Simulation summary

Within revTPSS, CSi3 (R-3m, No. 166) is found to have a DOS within ~0.2 eV of EF of 0.398 states/eV per atom and a ⟨vF⟩ of 6.956 10⁵ m/s. Within RPBE, HfZrWC (P-6m2) (-2% uniaxial strain along [0001]) is found to have a DOS within ~0.2 eV of EF of 0.874 states/eV per atom, a strain-induced change in total energy of 4.672 meV/atom and a uniaxial tensile stress (negative in compression) of -4.711 GPa. PtCu5Al2 (R-3m, No. 166) was studied in r²SCAN, where its DOS within ~0.2 eV of EF equals 0.244 states/eV per atom. Within LAK, Ni4AgAuSn2 (P4/mmm, No. 123) (+1.5% (001) biaxial strain) is found to have a DOS within ~0.2 eV of EF of 0.526 states/eV per atom.